Calculated properties

## TlSnSbBr6 (P312, No. 149)
DD-r²SCANH results
theoretical smallest direct gap: 3.452 eV

## disodium hexafluorotitanate (P-31m, No. 162), fixed Na2ZrF6 cell
DD-r²SCANH results
theoretical band gap: 10.75 eV